Fe12V5O26(PO4) in C2 by r2SCAN+U -> lowest energy among non-FM spin configurations, referenced to FM -69 meV per magnetic atom
CuZr2MoN4 in P-6m2 by r²SCAN -> heat of formation -0.98 eV/atom
CdGa6GeAs8 in P-42m by r²SCAN -> atomic volume 23.4 Å^3/atom
MnCoAsF in Pmm2 by r2SCAN+rVV10 -> theoretical band-gap energy 0.00 eV
LiNiMo2N4 in Pbcm, (100) facet by GGA-PBEsol -> E_surf 2.39 J m⁻²
ZrTi3Mn6Co2 in P3m1, (01-11) facet by r²SCAN -> E_surf 2.16 J m⁻²
Si3S4 in I-4m2 by r2SCAN+rVV10 -> ρ_calc 2.42 g/cm^3, E_hull (compound itself excluded from the hull) 106 meV per atom, atomization energy per atom 4.36 eV/atom, DOS at E_F 0.03 per eV per atom
Co3Ni3Cu in R-3m by r²SCAN -> ρ_calc 9.22 g/cm^3, E_hull (compound itself excluded from the hull) 39 meV per atom, atomization energy per atom 4.56 eV/atom, DOS at E_F 0.85 per eV per atom
MnTeO4 in I41md by r2SCAN+U -> heat of formation -1.47 eV/atom
Lu6CdSnO12 in P1 by HSE -> heat of formation -3.12 eV/atom
CaRu2Se5 in P21/m by r²SCAN -> heat of formation -0.66 eV/atom
MgRu2Te5 in P21/c by r2SCAN+rVV10 -> ρ_calc 7.33 g/cm^3, E_hull (compound itself excluded from the hull) 61 meV per atom, atomization energy per atom 3.97 eV/atom
In2Te3 in Imm2 by r2SCAN+rVV10 -> ρ_calc 5.65 g/cm^3, atomization energy per atom 2.97 eV/atom [observed: In2Te3 (F-43m): density = 5.8 g/cm³, cohesive energy = 2.72 eV per atom (heats of formation)]
NaIn2Bi in P4/mmm by r²SCAN -> compression modulus 37 GPa
NaCuCoSe2 in P3m1 by r²SCAN -> maximum local magnetic moment 2.24 Bohr magnetons, saturation magnetic polarisation J_s 0.00 T, lowest energy among non-FM spin configurations, referenced to FM -70 meV per magnetic atom
Ni12Ga7GeAs4 in P-6m2, (22-41) facet, without spin polarization by r²SCAN -> E_surf 1.30 J m⁻²